DFT results

Within r2SCAN+U, Sr2La2CuMnO8 (P4/mmm) is found to have a volume of 13.2 Å³/atom.
hexagonal ZrPdP (P6̄2m) was studied in r2SCAN, where its nearest neighbours (Pd–P) equals 2.43 Å and its nearest neighbours (Zr–P) equals 2.62 Å.
monoclinic CaV₄O₈ (Cm) was studied in r2SCAN+U, where its mean Bader charge (Ca) equals 1.60 e, its mean Bader charge (V) equals 2.08 e and its mean Bader charge (O) equals -1.24 e.
tetragonal ZrRu₃Al₂ (P4/mmm) was studied in r2SCAN, where its resistivity times mean free path along worst axis equals 9.47 ×10⁻¹⁶ Ω m².
tetragonal Sr₂SeO₅ (I4mm) was studied in r2SCAN, where its electron density of states mass equals 0.62 m_e, its effective density of conduction states at 300 K equals 1.2e+19 per cm³, its distance to the next conduction band equals 2.48 eV, its hole mass equals 2.7 m_e, its hole density of states mass equals 3.1 m_e and its effective density of valence states at 300 K equals 1.4e+20 per cm³.
triclinic Zn₂In₃Ga₄ (P1̄) was studied in r2SCAN, where its elastic constant (C44) equals 14.1 GPa, its elastic constant (C55) equals 12.7 GPa, its elastic constant (C66) equals 7.9 GPa, its elastic constant (C14) equals 4.2 GPa, its elastic constant (C15) equals 0.1 GPa and its elastic constant (C16) equals 0.3 GPa.
RbNiIrCl6 (P312) was studied in r2SCAN+U+rVV10, where its volume equals 26.7 Å³/atom.
cubic GaW₄S₈ (F4̄3m) was studied in r2SCAN, where its mean Bader basin volume (Ga) equals 12.6 Å³, its mean Bader basin volume (W) equals 13.2 Å³ and its mean Bader basin volume (S) equals 20.9 Å³.
Within r2SCAN, HfNi2Al5 (I4/mmm) is found to have a states at Fermi level with spin-orbit coupling of 0.28 per eV per atom and a cohesive energy with spin-orbit coupling of 4.72 eV/atom.
rhombohedral Ba₈As₃PBr₄ (R3̄m) was studied in r2SCAN+rVV10 shifted to the HSE06 gap, where its refractive index at 589 nm (across c) equals 2.73 and its refractive index at 589 nm (along c) equals 2.70.
Within r2SCAN+rVV10, tetragonal LaAgBiSb (P4/nmm) is found to have a states at Fermi level with spin-orbit coupling of 0.19 per eV per atom.
Within r2SCAN, monoclinic SrGaOsO₅ (C2/c) is found to have a mean Bader charge (Sr) of 1.66 e, a mean Bader charge (Ga) of 1.93 e, a mean Bader charge (Os) of 2.41 e and a mean Bader charge (O) of -1.20 e.
Within r2SCAN, monoclinic Sr₃IrC₄ (C2/m) is found to have a width of hyperbolic range of 0.02 eV and a mean interband ε2 from 800 to 2500 nm of 4.6.
Within r2SCAN, orthorhombic La₂Pt₃Au₄ (Fmmm) is found to have a width of hyperbolic range of 0.00 eV and a mean interband ε2 from 800 to 2500 nm of 38.
orthorhombic Ta₃O₂ (Aem2) was studied in r2SCAN, where its resistivity times mean free path along worst axis equals 247 ×10⁻¹⁶ Ω m².
Within r2SCAN, tetragonal La₂Zn₃Ga₄Al (P4̄m2) (remark: metallic, and in good metals electrons carry most of the heat) is found to have a bulk over shear modulus of 1.73, a longitudinal sound speed of 4.63 km/s, a transverse sound speed of 2.64 km/s, a mean sound speed of 2.94 km/s, a Debye temperature of 324 K and a minimum lattice thermal conductivity of 0.76 W/(m K).
Tl2CuPdF6 (I4/mmm) was studied in r2SCAN shifted to the HSE06 gap, where its refractive index at 589 nm (across c) equals 2.13 and its refractive index at 589 nm (along c) equals 2.03.
Within r2SCAN, CaCl2 (Pbca) is found to have a bulk modulus of 36 GPa.
monoclinic La₄CuNiO₈ (C2/m) was studied in r2SCAN+U, where its volume equals 13.6 Å³/atom.
Within r2SCAN, tetragonal YCu₂F₈ (I422) is found to have a plasma frequency of 0.78 eV, a rms Fermi velocity of 0.69 ×10⁵ m/s, a resistivity times mean free path of 60.8 ×10⁻¹⁶ Ω m², a lowest plasma frequency of 0.67 eV, a highest plasma frequency of 0.97 eV and a resistivity times mean free path along best axis of 39.8 ×10⁻¹⁶ Ω m².
Within r2SCAN shifted to the HSE06 gap, monoclinic Rb₂Ba₂IrO₆ (C2/m) is found to have a calculated onset above band gap of 0.10 eV, an onset of direct absorption at 10 per μm of 2.43 eV, a direct absorption at 589 nm of 0.00 per μm and an efficiency of an ideal solar cell 0.5 μm thick by direct absorption of 11.5 %.
Within r2SCAN, monoclinic Ni₃Pt₂Zn₄ (C2/m) is found to have an interband ε2 (3 eV) of 9.9 and an interband ε2 (5 eV) of 6.8.
orthorhombic Sc₅Ir₂Au₂ (Cmce) was studied in r2SCAN, where its mean Bader basin volume (Sc) equals 11.2 Å³, its mean Bader basin volume (Ir) equals 28.7 Å³ and its mean Bader basin volume (Au) equals 32.4 Å³.
Within r2SCAN, monoclinic ZrTiIr₂Bi₂ (Pm) is found to have a mean Bader charge (Zr) of 1.67 e, a mean Bader charge (Ti) of 1.49 e, a mean Bader charge (Ir) of -1.65 e and a mean Bader charge (Bi) of 0.07 e.
Within HSE06, tetragonal Sr₂FeO₃Cl (P4/nmm) is found to have a calculated least direct gap of 3.93 eV.
Within r2SCAN+rVV10, BiCuP2Se6 (R-3) is found to have a mean Bader basin volume (Bi) of 24.2 Å³, a mean Bader basin volume (Cu) of 16.7 Å³, a mean Bader basin volume (P) of 15.2 Å³ and a mean Bader basin volume (Se) of 30.1 Å³.
hexagonal LaAgIn (P6̄2m) was studied in r2SCAN, where its reflectance (450 nm) equals 50 %, its reflectance (550 nm) equals 59 %, its reflectance (633 nm) equals 60 % and its reflectance (650 nm) equals 60 %.
Within r2SCAN+rVV10, Ca2TeS (R-3m) is found to have a shear modulus of 34.3 GPa, a Young's modulus of 83.9 GPa, a Poisson ratio of 0.22, a density of 3.67 g/cm³, a hydrostatic bulk modulus of 50.6 GPa and a universal anisotropy index of 0.35.
hexagonal Mg₅ZnGa₂ (P6₃/mmc) was studied in r2SCAN, where its plasma frequency equals 4.72 eV, its rms Fermi velocity equals 7.90 ×10⁵ m/s, its resistivity times mean free path equals 18.2 ×10⁻¹⁶ Ω m², its lowest plasma frequency equals 3.90 eV, its highest plasma frequency equals 5.07 eV and its resistivity times mean free path along best axis equals 15.4 ×10⁻¹⁶ Ω m².
Within r2SCAN+rVV10, tetragonal Cs₂HgSBr₆ (I4/mmm) is found to have a mean electron mass of 0.48 m_e.
orthorhombic La₆Co₂Cu (Immm) was studied in r2SCAN, where its nearest neighbours (La–Co) equals 2.51 Å and its nearest neighbours (La–Cu) equals 2.96 Å.
orthorhombic Sr₂Ni₂Au (Immm) was studied in r2SCAN, where its resistivity times mean free path along worst axis equals 29.7 ×10⁻¹⁶ Ω m² and its spin polarisation of current equals 8 %.